First-principles data

At the DFT (PBE) level, tetragonal lithium indium oxide (uniaxially strained by +2% along [001]) shows a lowest zone-center optical phonon frequency (negative if imaginary) of 108.0 cm⁻¹. According to MACE-MPA-0 (machine-learned potential), ordered Mg0.5Cd0.5Al0.5Ga1.5O4 (R3m) has a volume per atom of 11 Å^3/atom.